HSE06 hybrid DFT run on MgY2Zn3 (space group P-3m1), Sr substituting for Y (site 3 of 3), 1 in 12 finished: density of states within about 0.4 eV of the Fermi level = 0.416 states/eV per atom